Simulation summary

InLi<sub>4</sub>Rh<sub>2</sub>Tl in P-4m2 was studied in r2SCAN, where its zz component of the Rh electric-field-gradient tensor in its principal axis system equals 0.11 ×10²¹ V/m², its EFG asymmetry parameter η at the Rh site equals 0.78, its zz component of the In electric-field-gradient tensor in its principal axis system equals 0.14 ×10²¹ V/m², its EFG asymmetry parameter η at the In site equals 0.00, its size of the In NMR quadrupolar coupling C<sub>Q</sub> equals 2.57 MHz and its highest nuclear quadrupole resonance frequency of indium equals 0.429 MHz. Within r2SCAN+rVV10, Br<sub>6</sub>CeNa<sub>2</sub> in P-31c is found to have a volume per atom of 32 Å³/atom.